Simulation summary

1. Cs2NaAlAs2 (Ibam, no. 72): G0W0@r²SCAN computed fundamental band gap from G₀W₀ 2.55 eV
2. Al7Ge33 (P-3): r2SCAN meta-GGA ρ 4.80 g/cm³, energy above the convex hull of competing phases 53 meV/atom, cohesive energy of the solid 3.78 eV/atom, density of states at the Fermi energy 0.12 per eV per atom
3. LiCdScS3 (R-3m, no. 166): r²SCAN+rVV10 bulk modulus K 32 GPa
4. MgPt2Zn (I4/mmm), (112) surface: r2SCAN meta-GGA work function Φ 4.59 eV
5. Mg4PoSe3 (Pmn21, no. 31): HSE06 hybrid DFT computed direct gap Eg^dir 2.96 eV
6. Ca6Mg19Al4 (F-43m, no. 216): r2SCAN meta-GGA bulk modulus K 37 GPa
7. MgAl2HfN4 (R-3m, no. 166), neutral N vacancy defect: r2SCAN meta-GGA net magnetic moment of the vacancy supercell relative to the pristine supercell 0.00 Bohr magnetons
8. Fe7Ni16B6 (I4/mmm): r2SCAN meta-GGA largest local moment 3.35 Bohr magnetons, saturation magnetic polarisation Js 1.06 T, magnitude of the spin polarization at the Fermi level 41 %, magnetic energy difference ΔE = E_other − EFM (lowest-energy other order) 23 meV per magnetic atom
9. ordered Sn0.5Ge0.5Te (P21/m, no. 11): r²SCAN+rVV10 bulk modulus K 25 GPa
10. Sc4Ir3Hg2 (R-3m, no. 166): r2SCAN meta-GGA ρ 10.94 g/cm³, energy above the convex hull of competing phases 138 meV/atom, cohesive energy of the solid 5.00 eV/atom, density of states at the Fermi energy 0.42 per eV per atom
11. Sm3AlO6 (R-3, no. 148): r²SCAN+rVV10 V/N 13.8 A^3/atom
12. Na5In2Ga3O10 (C2/m), (10-1) surface: r²SCAN+rVV10 E_surf 0.88 J m-2
13. NdAgCl4 (P3, no. 143), (01-12)-oriented surface: r²SCAN+rVV10 E_surf 0.47 J m-2
14. ScHf2Ge4VSe12 (C2, no. 5): r²SCAN+rVV10 ρ 5.71 g/cm³, energy above the convex hull of competing phases 59 meV/atom, cohesive energy of the solid 4.45 eV/atom, density of states at the Fermi energy 0.11 per eV per atom
15. Fe5Co3 (Im-3m, no. 229): r2SCAN meta-GGA signed spin polarisation of the current (majority +, minority −) 95 %, ωp,min over all directions 6.13 eV, maximum plasma frequency over all directions 6.13 eV, ρ × λ 13.6 10⁻¹⁶ Ω m², ρ × λ (best axis) 13.6 10⁻¹⁶ Ω m², resistivity–mean free path product along the least favorable axis 13.6 10⁻¹⁶ Ω m²
16. alpha-alumina (R-3c, no. 167), neutral O vacancy defect: r2SCAN meta-GGA net magnetic moment of the vacancy supercell relative to the pristine supercell 0.00 Bohr magnetons
17. Ti2CN (P4/mmm, no. 123): r2SCAN meta-GGA surface energy for the energetically favored orientation and termination 1.38 J m-2, work function of the most stable termination of the lowest-energy surface 2.91 eV
18. Zn2GaPN4 (I-4, no. 82): HSE06 hybrid DFT computed direct gap Eg^dir 4.41 eV
19. ordered Mg0.5Zn0.5As2 (F222, no. 22): r2SCAN meta-GGA computed direct gap Eg^dir 1.46 eV
20. Hf4As8O27 (P21, no. 4): r2SCAN meta-GGA E_form -2.06 eV/atom
21. ZnGa5HfN7 (Cm, no. 8): r2SCAN meta-GGA V/N 12.0 A^3/atom
22. BeScAlO4 (Pnma): DFT (PBEsol) ρ 3.67 g/cm³, energy above the convex hull of competing phases 5 meV/atom
23. defect chalcopyrite zinc aluminum telluride: r²SCAN+rVV10 V/N 30.6 A^3/atom
24. La7Sc8ThO24 (P-1, no. 2), (1-10)-oriented surface: r2SCAN meta-GGA E_surf 1.16 J m-2